DFT results

surface reaction Mo(NH)(OH)(ads) → Mo(H<sub>2</sub>O)N(ads) on Mo/N-terminated β-Mo<sub>2</sub>N(001) by rev-vdW-DF2 (remark: this method puts whole depositions too far uphill) → reaction energy for separately adsorbed reactants and products 1.48 eV
gas-phase dissociative ionization e⁻ + BHMe → BH⁺ + CH3 + 2 e⁻ by r²SCAN-D4//ωB97X-D3(BJ) (remark: not checked against measurements) → thermochemical threshold at 0 K 13.27 eV
an interstitial O2 molecule in amorphous In-Ga-Zn oxide (In:Ga:Zn = 3:2:1), Fermi level at the conduction band minimum, against O2 gas by r²SCAN (remark: a learned potential made the glass; not checked against measurements, and a related check on crystals missed; without dispersion) → standard deviation σ of ΔE<sub>f</sub>(q = 0) over sites adjoining voids 0.33 eV, standard deviation σ of ΔE<sub>f</sub>(q = -1) over sites adjoining voids 0.22 eV, standard deviation σ of ΔE<sub>f</sub>(q = -2) over sites adjoining voids 0.24 eV
aqueous conversion of [Au(C6H4N3)(H2O)] (linear, singlet, ligand bound by 1 ring N) to [Au(C6H5N3)(OH)] (linear, singlet, ligand bound by 1 ring N, protonated at ring N), balanced by liquid water; ligand, in any protonation state: benzotriazole by PBE0-D3(BJ)/SMD//B3LYP-D4 with no outer waters (remark: not checked against measurements) → ΔG⦵ at 25 °C -4.4 kJ/mol
gas-phase dissociation PCl2(NEt2) → PCl(NEt2) + Cl by ωB97M-V//ωB97X-D3(BJ) (remark: not checked against measurements) → bond dissociation energy D_0 3.57 eV
wurtzite ZnO (P63mc), Si on Zn's site, charge +2, no free-carrier scattering, 1e20 defects/cm³ by HSE06 (partly with r²SCAN force constants) + T-matrix and Boltzmann transport (remark: the same calculation in r2SCAN missed its lab check on dopants that give free carriers; the defect's scattering is probably a little low) → mode-averaged phonon-defect scattering rate at ν = 1.5 THz 1.4 ns⁻¹, mode-averaged phonon-defect scattering rate at ν = 2 THz 5.0 ns⁻¹, mode-averaged phonon-defect scattering rate at ν = 3 THz 73 ns⁻¹, mode-averaged phonon-defect scattering rate at ν = 4 THz 93 ns⁻¹
α-cristobalite SiO2(101) with 4.9 single silanols per nm², band of the O-H stretch of weakly hydrogen-bonded OH bonded to Si (2 modes per cell) at the reacting site before the step O-H* + SiMe2(NMe2)2 → O-SiMe2(NMe2)* + HNMe2, 1.6 nm² cell by PBEsol → mean length of the bonds involved in the stretch 0.985 Å
gas-phase dissociative electron attachment e⁻ + MoCl4(NMe2) → MoCl3(NMe2) + Cl⁻ by ωB97M-V//ωB97X-D3(BJ) (remark: not checked against measurements) → thermochemical threshold at 0 K -1.41 eV